[ωB97X-D3(BJ)] gas-phase transition structure for abstraction by H from TaBr5, forming TaBr4 and HBr, doublet pathway: Ta-Br distance (breaking bond) = 2.48 Å, Ta-Br Mayer bond order (breaking bond) = 1.06, H-Br distance (forming bond) = 2.09 Å, H-Br Mayer bond order (forming bond) = 0.18
[ωB97X-D3(BJ)] the transition state of the gas-phase protolysis TaBr5 + CH3OH → Ta(CH3O)Br4 + HBr, singlet path: Ta-Br distance (breaking bond) = 2.84 Å, Ta-Br Mayer bond order (breaking bond) = 0.49, H-O distance (breaking bond) = 1.44 Å, H-O Mayer bond order (breaking bond) = 0.20, Ta-O distance (forming bond) = 1.97 Å, Ta-O Mayer bond order (forming bond) = 0.87
[ωB97X-D3(BJ)] the reactant complex of the gas-phase ligand exchange TaBr5 + AlCl3 → TaBr4Cl + AlBrCl2, singlet: Ta-Br distance (bond that the reaction breaks) = 2.62 Å, Ta-Br Mayer bond order (bond that the reaction breaks) = 0.70, Al-Cl distance (bond that the reaction breaks) = 2.11 Å, Al-Cl Mayer bond order (bond that the reaction breaks) = 1.10, Ta-Cl distance (bond that the reaction forms) = 4.01 Å, Ta-Cl Mayer bond order (bond that the reaction forms) = 0.05